DFT results

According to TM, SnY₂C (P6₃/mmc, hexagonal) (-1.2% uniaxial strain along [11-20]) has a DOS near E_F (about ±0.2 eV) of 0.368 states/eV per atom.

At the WC level, Pd₃Se₂ (Cmcm, orthorhombic) shows a DOS near E_F (about ±0.2 eV) of 0.596 states/eV per atom.